With hybrid DFT (HSE06), we obtain for cobalt indium tin oxide (CoIn2SnO6) [R3, No. 146] a theoretical minimum direct energy gap of 2.15 eV and a theoretical Eg (with SOC) of 2.15 eV.

With DFT (r2SCAN), we obtain for Cs2As2OF10 [P21/m, No. 11] a theoretical minimum direct energy gap of 5.39 eV.

Calculations on AcSbBr6 [C2/m, No. 12] with r²SCAN+rVV10 yield a theoretical minimum direct energy gap of 2.88 eV and a theoretical Eg (with SOC) of 2.67 eV.

Calculations on Al(NO3)3·6H2O [C2/c, No. 15] with hybrid DFT (HSE06) yield a theoretical minimum direct energy gap of 5.70 eV and a theoretical Eg (with SOC) of 5.70 eV.